Relaxed structures from a DFT study of CH2 adsorbed on Ru(0001) precovered with 11.8 F per nm²

They can include metastable forms and reference structures, such as a clean host or a free molecule. Learned potentials proposed many of the starting structures, and made any amorphous part.

A slab (CF12H2Ru64), relaxed in rev-vdW-DF2 with the first 32 atoms held:
79
Lattice="10.8425 0 0 -5.4212 9.3898 0 0 0 22.5" pbc="T T F"
Ru 0 1.565 6
Ru 2.711 1.565 6
Ru 5.421 1.565 6
Ru 8.132 1.565 6
Ru -1.355 3.912 6
Ru 1.355 3.912 6
Ru 4.066 3.912 6
Ru 6.777 3.912 6
Ru -2.711 6.26 6
Ru 0 6.26 6
Ru 2.711 6.26 6
Ru 5.421 6.26 6
Ru -4.066 8.607 6
Ru -1.355 8.607 6
Ru 1.355 8.607 6
Ru 4.066 8.607 6
Ru 1.355 0.783 8.138
Ru 4.066 0.783 8.138
Ru 6.777 0.783 8.138
Ru 9.487 0.783 8.138
Ru 0 3.13 8.138
Ru 2.711 3.13 8.138
Ru 5.421 3.13 8.138
Ru 8.132 3.13 8.138
Ru -1.355 5.477 8.138
Ru 1.355 5.477 8.138
Ru 4.066 5.477 8.138
Ru 6.777 5.477 8.138
Ru -2.711 7.825 8.138
Ru 0 7.825 8.138
Ru 2.711 7.825 8.138
Ru 5.421 7.825 8.138
Ru -0.013 1.564 10.314
Ru 2.705 1.559 10.265
Ru 5.414 1.568 10.313
Ru 8.126 1.566 10.259
Ru -1.352 3.913 10.268
Ru 1.35 3.918 10.264
Ru 4.071 3.912 10.259
Ru 6.773 3.923 10.268
Ru -2.714 6.261 10.278
Ru 0.017 6.263 10.275
Ru 2.7 6.264 10.279
Ru 5.438 6.257 10.272
Ru -4.059 8.611 10.268
Ru -1.361 8.61 10.268
Ru 1.348 8.596 10.268
Ru 4.056 8.603 10.265
Ru 3.954 0.731 12.339
Ru 6.846 0.741 12.326
Ru 9.393 0.751 12.325
Ru 2.753 3.126 12.306
Ru 8.137 3.134 12.318
Ru 5.425 3.254 12.334
Ru -1.356 5.478 12.31
Ru 4.056 5.482 12.286
Ru -2.738 7.788 12.309
Ru -0.034 7.826 12.334
Ru 5.387 7.85 12.313
Ru 1.436 0.755 12.357
Ru 0.034 3.209 12.363
Ru 1.296 5.406 12.422
Ru 6.751 5.501 12.414
Ru 2.693 7.9 12.38
F 5.429 1.524 13.723
C 2.614 6.332 13.704
F -0.031 1.488 13.765
F 2.696 0.249 13.997
F 0.684 4.279 14.049
F 5.701 4.505 14.013
F -3.506 6.783 13.974
F 2.63 9.358 13.977
F 2.989 3.039 14.2
F 8.138 2.984 14.211
F -1.434 5.503 14.194
H 3.509 5.79 14.18
F -0.018 7.952 14.239
F 5.132 8.071 14.202
H 2.052 6.691 14.591

A slab (CF12H2Ru64), relaxed in rev-vdW-DF2 with the first 32 atoms held:
79
Lattice="10.8425 0 0 -5.4212 9.3898 0 0 0 22.5" pbc="T T F"
Ru 0 1.565 6
Ru 2.711 1.565 6
Ru 5.421 1.565 6
Ru 8.132 1.565 6
Ru -1.355 3.912 6
Ru 1.355 3.912 6
Ru 4.066 3.912 6
Ru 6.777 3.912 6
Ru -2.711 6.26 6
Ru 0 6.26 6
Ru 2.711 6.26 6
Ru 5.421 6.26 6
Ru -4.066 8.607 6
Ru -1.355 8.607 6
Ru 1.355 8.607 6
Ru 4.066 8.607 6
Ru 1.355 0.783 8.138
Ru 4.066 0.783 8.138
Ru 6.777 0.783 8.138
Ru 9.487 0.783 8.138
Ru 0 3.13 8.138
Ru 2.711 3.13 8.138
Ru 5.421 3.13 8.138
Ru 8.132 3.13 8.138
Ru -1.355 5.477 8.138
Ru 1.355 5.477 8.138
Ru 4.066 5.477 8.138
Ru 6.777 5.477 8.138
Ru -2.711 7.825 8.138
Ru 0 7.825 8.138
Ru 2.711 7.825 8.138
Ru 5.421 7.825 8.138
Ru 0.015 1.564 10.287
Ru 2.717 1.559 10.257
Ru 5.426 1.563 10.297
Ru 8.134 1.568 10.292
Ru -1.341 3.924 10.275
Ru 1.356 3.912 10.253
Ru 4.075 3.909 10.257
Ru 6.775 3.904 10.291
Ru -0.002 6.242 10.275
Ru 2.72 6.247 10.287
Ru -2.708 6.259 10.266
Ru 5.427 6.253 10.284
Ru -4.057 8.606 10.284
Ru -1.349 8.613 10.291
Ru 1.354 8.604 10.292
Ru 4.074 8.603 10.28
Ru 6.775 0.783 12.324
Ru 9.508 0.772 12.307
Ru 2.703 3.134 12.253
Ru -1.371 5.487 12.33
Ru 6.794 5.484 12.332
Ru -2.707 7.807 12.332
Ru 2.73 7.813 12.307
Ru 5.432 7.819 12.324
Ru 1.37 0.761 12.367
Ru 4.031 0.796 12.378
Ru -0.069 3.096 12.399
Ru 8.172 3.132 12.351
Ru 5.393 3.154 12.379
Ru 4.093 5.475 12.367
Ru 1.351 5.554 12.399
Ru 0.019 7.79 12.351
C 1.24 3.98 13.73
F 0.133 0.011 13.936
F 6.721 2.494 13.912
F 4.126 6.924 13.936
F -0.155 9.365 13.912
F 2.72 9.384 13.905
F 2.717 1.174 13.994
F -1.3 2.698 14.024
F 4.409 4.103 13.995
F 1.084 6.82 14.023
H 2.131 3.466 14.207
F -1.329 5.464 14.228
F 6.744 5.456 14.218
F -2.708 7.866 14.217
H 0.628 4.333 14.584

A slab (CF12H2Ru64), relaxed in rev-vdW-DF2 with the first 32 atoms held:
79
Lattice="10.8425 0 0 -5.4212 9.3898 0 0 0 22.5" pbc="T T F"
Ru 0 1.565 6
Ru 2.711 1.565 6
Ru 5.421 1.565 6
Ru 8.132 1.565 6
Ru -1.355 3.912 6
Ru 1.355 3.912 6
Ru 4.066 3.912 6
Ru 6.777 3.912 6
Ru -2.711 6.26 6
Ru 0 6.26 6
Ru 2.711 6.26 6
Ru 5.421 6.26 6
Ru -4.066 8.607 6
Ru -1.355 8.607 6
Ru 1.355 8.607 6
Ru 4.066 8.607 6
Ru 1.355 0.783 8.138
Ru 4.066 0.783 8.138
Ru 6.777 0.783 8.138
Ru 9.487 0.783 8.138
Ru 0 3.13 8.138
Ru 2.711 3.13 8.138
Ru 5.421 3.13 8.138
Ru 8.132 3.13 8.138
Ru -1.355 5.477 8.138
Ru 1.355 5.477 8.138
Ru 4.066 5.477 8.138
Ru 6.777 5.477 8.138
Ru -2.711 7.825 8.138
Ru 0 7.825 8.138
Ru 2.711 7.825 8.138
Ru 5.421 7.825 8.138
Ru 0.002 1.566 10.29
Ru 2.707 1.557 10.273
Ru 5.427 1.562 10.317
Ru 8.133 1.563 10.266
Ru -1.351 3.91 10.258
Ru 1.357 3.897 10.255
Ru 4.065 3.913 10.272
Ru 6.774 3.911 10.272
Ru -2.705 6.254 10.287
Ru -0.007 6.265 10.252
Ru 2.719 6.259 10.254
Ru 5.414 6.256 10.268
Ru -4.05 8.615 10.289
Ru -1.365 8.608 10.277
Ru 1.36 8.604 10.274
Ru 4.06 8.602 10.268
Ru 3.964 0.739 12.332
Ru 9.498 0.774 12.324
Ru 2.703 3.124 12.328
Ru 8.146 3.137 12.33
Ru 0.028 3.177 12.321
Ru 5.412 3.217 12.341
Ru -1.291 5.474 12.319
Ru 1.365 5.487 12.273
Ru 6.786 5.501 12.328
Ru -0.017 7.821 12.328
Ru 5.394 7.807 12.313
Ru 6.881 0.725 12.352
Ru 1.361 0.765 12.415
Ru 4.121 5.414 12.397
Ru -2.728 7.774 12.364
Ru 2.684 7.879 12.392
F 5.442 1.532 13.747
C 2.768 6.279 13.693
F 2.728 0.097 13.963
F -0.047 0.821 13.955
F 5.221 4.592 14.002
F -3.392 6.612 13.981
F 2.526 9.255 14.004
H 1.824 5.721 14.114
F 2.837 3.046 14.225
F 8.022 3.067 14.22
F 0.118 3.297 14.2
F -1.154 5.495 14.198
F 5.196 7.71 14.21
F -0.032 7.985 14.223
H 3.274 6.584 14.628

A slab (CF12H2Ru64), relaxed in rev-vdW-DF2 with the first 32 atoms held:
79
Lattice="10.8425 0 0 -5.4212 9.3898 0 0 0 22.5" pbc="T T F"
Ru 0 1.565 6
Ru 2.711 1.565 6
Ru 5.421 1.565 6
Ru 8.132 1.565 6
Ru -1.355 3.912 6
Ru 1.355 3.912 6
Ru 4.066 3.912 6
Ru 6.777 3.912 6
Ru -2.711 6.26 6
Ru 0 6.26 6
Ru 2.711 6.26 6
Ru 5.421 6.26 6
Ru -4.066 8.607 6
Ru -1.355 8.607 6
Ru 1.355 8.607 6
Ru 4.066 8.607 6
Ru 1.355 0.783 8.138
Ru 4.066 0.783 8.138
Ru 6.777 0.783 8.138
Ru 9.487 0.783 8.138
Ru 0 3.13 8.138
Ru 2.711 3.13 8.138
Ru 5.421 3.13 8.138
Ru 8.132 3.13 8.138
Ru -1.355 5.477 8.138
Ru 1.355 5.477 8.138
Ru 4.066 5.477 8.138
Ru 6.777 5.477 8.138
Ru -2.711 7.825 8.138
Ru 0 7.825 8.138
Ru 2.711 7.825 8.138
Ru 5.421 7.825 8.138
Ru 2.72 6.261 10.24
Ru -0.005 1.575 10.295
Ru 2.706 1.554 10.293
Ru 5.415 1.556 10.293
Ru 8.134 1.561 10.285
Ru -1.359 3.907 10.295
Ru 1.359 3.894 10.255
Ru 4.054 3.911 10.289
Ru 6.774 3.913 10.283
Ru -2.707 6.245 10.284
Ru -0.009 6.269 10.253
Ru 5.407 6.256 10.271
Ru -4.06 8.61 10.284
Ru -1.365 8.606 10.294
Ru 1.352 8.595 10.288
Ru 4.056 8.596 10.273
Ru 1.388 5.498 12.245
Ru 4.041 0.77 12.326
Ru 6.788 0.766 12.295
Ru 5.421 3.14 12.297
Ru 0.07 3.161 12.339
Ru -1.293 5.523 12.315
Ru 5.409 7.817 12.317
Ru 9.48 0.734 12.36
Ru 1.321 0.759 12.37
Ru 2.657 3.119 12.394
Ru 8.065 3.092 12.37
Ru 4.112 5.435 12.413
Ru 6.738 5.497 12.358
Ru -2.746 7.789 12.354
Ru -0.032 7.788 12.39
Ru 2.698 7.88 12.409
C 2.79 6.302 13.731
F 3.991 2.43 13.916
F -1.456 3.776 13.867
F -2.828 9.324 13.929
F 0.022 9.282 13.917
F -0.063 1.069 13.968
F 6.918 2.435 13.978
F 5.354 4.928 14.004
F -3.158 6.437 13.97
F -0.484 6.59 14.041
F 2.873 9.207 14.007
F 1.407 3.311 14.051
H 1.862 5.763 14.152
F 5.381 7.794 14.218
H 3.336 6.625 14.638

A slab (CF12H2Ru64), relaxed in rev-vdW-DF2 with the first 32 atoms held:
79
Lattice="10.8425 0 0 -5.4212 9.3898 0 0 0 22.5" pbc="T T F"
Ru 0 1.565 6
Ru 2.711 1.565 6
Ru 5.421 1.565 6
Ru 8.132 1.565 6
Ru -1.355 3.912 6
Ru 1.355 3.912 6
Ru 4.066 3.912 6
Ru 6.777 3.912 6
Ru -2.711 6.26 6
Ru 0 6.26 6
Ru 2.711 6.26 6
Ru 5.421 6.26 6
Ru -4.066 8.607 6
Ru -1.355 8.607 6
Ru 1.355 8.607 6
Ru 4.066 8.607 6
Ru 1.355 0.783 8.138
Ru 4.066 0.783 8.138
Ru 6.777 0.783 8.138
Ru 9.487 0.783 8.138
Ru 0 3.13 8.138
Ru 2.711 3.13 8.138
Ru 5.421 3.13 8.138
Ru 8.132 3.13 8.138
Ru -1.355 5.477 8.138
Ru 1.355 5.477 8.138
Ru 4.066 5.477 8.138
Ru 6.777 5.477 8.138
Ru -2.711 7.825 8.138
Ru 0 7.825 8.138
Ru 2.711 7.825 8.138
Ru 5.421 7.825 8.138
Ru 0.001 1.554 10.261
Ru 2.713 1.564 10.266
Ru 5.431 1.562 10.269
Ru 8.127 1.574 10.321
Ru -1.364 3.917 10.267
Ru 1.365 3.917 10.261
Ru 4.07 3.914 10.268
Ru 6.772 3.908 10.262
Ru -2.709 6.266 10.263
Ru -0.01 6.259 10.321
Ru 2.721 6.259 10.272
Ru 5.411 6.266 10.284
Ru -4.066 8.603 10.268
Ru -1.348 8.601 10.269
Ru 1.344 8.614 10.269
Ru 4.072 8.598 10.272
Ru 9.56 0.731 12.344
Ru 1.376 0.829 12.312
Ru 4.059 0.787 12.306
Ru -0.03 3.147 12.299
Ru 2.681 3.089 12.312
Ru 5.406 3.124 12.333
Ru 8.109 3.25 12.343
Ru -1.471 5.437 12.343
Ru 1.437 5.44 12.344
Ru 6.77 5.481 12.286
Ru -2.713 7.841 12.333
Ru 2.727 7.816 12.313
Ru 6.704 0.702 12.375
Ru 3.981 5.418 12.384
Ru 0.034 7.928 12.375
Ru 5.43 7.928 12.384
F 8.1 1.635 13.741
F -0.077 6.252 13.741
C 5.338 6.306 13.69
F 1.863 2.055 13.97
F -2.642 4.655 13.986
F 2.707 4.973 14.015
F 0.648 9.016 14.039
F 5.179 9.254 14.015
F 3.965 0.842 14.186
F 5.507 3.158 14.236
F -0.332 3.322 14.176
F -2.691 7.735 14.237
F 2.832 7.756 14.218
H 6.188 5.816 14.255
H 4.675 6.692 14.492
